{"formula": "3C-carborundum", "xc": "PBEsol on HSE06 bands with spin–orbit coupling", "directionally averaged electron mobility at 300 K [cm²/Vs]": 2158, "average in-plane electron mobility at 300 K (strain plane) [cm²/Vs]": 2158, "electron mobility perpendicular to the strained plane at 300 K [cm²/Vs]": 2158, "hole mobility at 300 K averaged over x, y and z [cm²/Vs]": 175.0, "μh (strain-plane average, 300 K) [cm²/Vs]": 175.0, "p-type carrier mobility at 300 K, perpendicular to the plane of applied strain [cm²/Vs]": 175.0, "expt.": "electron mobility 950 cm²/(V s) (zincblende, 298 K), hole mobility 40 cm²/(V s) (3C, 298 K)"}
{"formula": "Al2TeSe", "sg": "R3m", "xc": "PBEsol on HSE06 bands with spin–orbit coupling", "directionally averaged electron mobility at 300 K [cm²/Vs]": 76.43, "300 K electron mobility parallel to the basal plane [cm²/Vs]": 90.86, "μe,∥c (300 K) [cm²/Vs]": 47.56, "hole mobility at 300 K averaged over x, y and z [cm²/Vs]": 109.0, "basal-plane hole mobility at 300 K [cm²/Vs]": 38.30, "hole mobility μh along [001] at 300 K [cm²/Vs]": 250.5}
{"formula": "AlBPSb", "sg": "P3m1", "xc": "PBEsol on HSE06 bands with spin–orbit coupling", "directionally averaged electron mobility at 300 K [cm²/Vs]": 695.3, "300 K electron mobility parallel to the basal plane [cm²/Vs]": 624.6, "μe,∥c (300 K) [cm²/Vs]": 836.6, "average in-plane electron mobility at 300 K (strain plane) [cm²/Vs]": 624.6, "electron mobility perpendicular to the strained plane at 300 K [cm²/Vs]": 836.6, "hole mobility at 300 K averaged over x, y and z [cm²/Vs]": 1257}
{"formula": "HgBeS2", "sg": "P-4m2", "case": "-1.5% [001] uniaxial strain", "xc": "PBEsol on HSE06 bands with spin–orbit coupling", "directionally averaged electron mobility at 300 K [cm²/Vs]": 207.9, "μn (∥ stress, 300 K) [cm²/Vs]": 223.8, "average electron mobility perpendicular to the stress at 300 K [cm²/Vs]": 200.0, "hole mobility at 300 K averaged over x, y and z [cm²/Vs]": 33.03, "300 K mobility of holes in the loading direction [cm²/Vs]": 41.11, "average hole mobility perpendicular to the stress at 300 K [cm²/Vs]": 29.00}